Calculated properties

Q: What does r²SCAN + SOC give for Cr2Rh5Ge [Pbam]?
A: The orbital moments (spins along a, Cr) is 0.006 μB and the orbital moments (spins along c, Cr) is 0.013 μB.

Task: estimate the r²SCAN + SOC result for MoMnGa [I4mm].
Answer: orbital moments (spins along c, Mo) 0.013 μB, orbital moments (spins along c, Mn) 0.021 μB, orbital moments (spins along c, Ga) -0.002 μB, orbital moments (spins along a, Mo) 0.006 μB, orbital moments (spins along a, Mn) 0.021 μB and orbital moments (spins along a, Ga) -0.001 μB

Task: estimate the r²SCAN + SOC result for Co4RhAl5 [P4/mmm].
Answer: orbital moments (spins along c, Rh) 0.004 μB

Task: estimate the r²SCAN + SOC result for ZnMnTe2 [P-4m2].
Answer: orbital moments (spins along c, Mn) 0.023 μB and orbital moments (spins along a, Mn) 0.028 μB

Task: estimate the r²SCAN + SOC result for VMoPt2 [P4/mmm].
Answer: orbital moments (spins along c, Mo) -0.009 μB and orbital moments (spins along a, Mo) 0.012 μB

Task: estimate the r²SCAN + SOC result for Li5MnCl8 [Cmmm].
Answer: orbital moments (spins along a, Mn) 0.005 μB

Task: estimate the r²SCAN + SOC result for Zr3Mn2Ga [P4/mmm].
Answer: orbital moments (spins along c, Mn) -0.003 μB and orbital moments (spins along a, Mn) 0.002 μB

Task: estimate the r²SCAN + SOC result for Li2GdYF8 [I-4].
Answer: orbital moments (spins along c, Gd) 0.014 μB and orbital moments (spins along a, Gd) 0.014 μB

Task: estimate the r²SCAN + SOC result for MgMnCo2C [P4/mmm].
Answer: orbital moments (spins along [0.08 0.08 1], Mn) 0.014 μB, orbital moments (spins along [0.08 0.08 1], Co) 0.044 μB and orbital moments (spins along [1 −1 0], Mn) 0.021 μB

Task: estimate the r²SCAN + SOC result for ScCo4Sb2 [P42/mnm].
Answer: orbital moments (spins along c, Sc) 0.011 μB and orbital moments (spins along a, Sc) 0.007 μB

Q: What does r²SCAN + SOC give for CsTl2MnBr5 [I4/mcm]?
A: The orbital moments (spins along c, Mn) is 0.012 μB and the orbital moments (spins along a, Mn) is 0.016 μB.

Task: estimate the r²SCAN + SOC result for Mn2RhS4 [C2/m].
Answer: orbital moments (spins along b, Mn) 0.004 μB and orbital moments (spins along [0.59 0 1], Mn) 0.006 μB

Task: estimate the r²SCAN + SOC result for CrFe5 [Cmmm].
Answer: orbital moments (spins along a, Cr) -0.019 μB and orbital moments (spins along c, Cr) -0.015 μB

Task: estimate the r²SCAN + SOC result for Hf3FeZn2 [Cmmm].
Answer: orbital moments (spins along c, Fe) 0.047 μB and orbital moments (spins along b, Fe) 0.040 μB

Q: What does r²SCAN + SOC give for MnPt2Cu5 [Pbam]?
A: The orbital moments (spins along c, Mn) is 0.021 μB, the orbital moments (spins along c, Pt) is 0.017 μB, the orbital moments (spins along b, Mn) is 0.024 μB and the orbital moments (spins along b, Pt) is 0.015 μB.

Q: What does r²SCAN + SOC give for HfMnAs2 [P-3m1]?
A: The orbital moments (spins along c, Hf) is -0.007 μB, the orbital moments (spins along c, Mn) is 0.014 μB and the orbital moments (spins along a, Mn) is 0.024 μB.

Q: What does r²SCAN + SOC give for RbFeZrS3 [Cmcm]?
A: The orbital moments (spins along a, Fe) is 0.073 μB and the orbital moments (spins along a, Zr) is -0.010 μB.

Q: What does r²SCAN + SOC give for CuMnInTe3 [Cm]?
A: The orbital moments (spins along [0.75 −0.02 1], Mn) is 0.030 μB and the orbital moments (spins along [−0.08 0.11 1], Mn) is 0.025 μB.

Q: What does r²SCAN + SOC give for Mn2Co2RhIrAl2 [P-4m2]?
A: The orbital moments (spins along c, Mn) is 0.049 μB, the orbital moments (spins along c, Ir) is -0.051 μB and the orbital moments (spins along [110], Mn) is 0.048 μB.

Q: What does r²SCAN + SOC give for Y3Fe4B4C3 [I4/mmm]?
A: The orbital moments (spins along c, Fe) is 0.045 μB and the orbital moments (spins along a, Fe) is 0.061 μB.

Q: What does r²SCAN + SOC give for YCoSi [I4/mmm]?
A: The orbital moments (spins along c, Y) is -0.005 μB, the orbital moments (spins along a, Y) is -0.005 μB and the orbital moments (spins along a, Co) is 0.029 μB.

Task: estimate the r²SCAN + SOC result for Mn2CoInC [P4/mmm].
Answer: orbital moments (spins along c, Mn) 0.012 μB, orbital moments (spins along c, C) -0.002 μB and orbital moments (spins along a, Mn) 0.015 μB

Q: What does r²SCAN + SOC give for NbCr2B4 [Immm]?
A: The orbital moments (spins along [1 −0.52 0], Cr) is -0.007 μB and the orbital moments (spins along c, Cr) is -0.005 μB.

Q: What does r²SCAN + SOC give for RaCrN3 [P21/m]?
A: The orbital moments (spins along [−0.03 0 1], Cr) is -0.008 μB.